Task: estimate the HISS result for F(O) in rutile TiO2 [P42/mnm] (total spin moment of 0 μB in the +1 charge state and 1 μB in the 0 charge state) (remark: depends on the cell's size).
Answer: offset ΔQ of the potential energy curve minima for charge states +1 and 0 1.91 amu^½ Å and peak atomic displacement for the +1/0 charge-state pair 0.13 Å

Q: What does DD-r²SCAN give for As(Zr) in monoclinic ZrO2 (total spin moment of 0 μB in the +1 charge state and 1 μB in the 0 charge state) (remark: one charge is never the lowest (negative U))?
A: The offset ΔQ of the potential energy curve minima for charge states +1 and 0 is 5.16 amu^½ Å and the peak atomic displacement for the +1/0 charge-state pair is 0.62 Å.